DFT results

CuAsPCl (space group P3m1)
functional: MACE-MPA-0+D3(BJ) (machine-learned potential)
c11: 70.10 GPa
c12: 30.02 GPa
c13: 18.62 GPa
c33: 46.09 GPa
c44: 4.82 GPa

Pd
functional: DFT (PBEsol)
remark: doubtful
c11: 246.6 GPa
c12: 187.1 GPa
Voigt-Reuss-Hill Poisson ratio ν_VRH: 0.383
longitudinal wave speed c_L in a polycrystal: 4.785 km/s
lab value: C11 = 226.51 GPa (single crystal, 220 K), C12 = 176 GPa (fcc, 298 K), Poisson's ratio = 0.394 (fcc), longitudinal speed of sound = 4540 m/s (fcc, 293 K)